{"compound": "ordered Ge0.25Si0.75", "space_group": "P3m1", "system": "[0001] axis strained uniaxially by -0.8%", "method": "GFN1-xTB (tight binding)", "cell volume per atom [Å3/atom]": 22.5}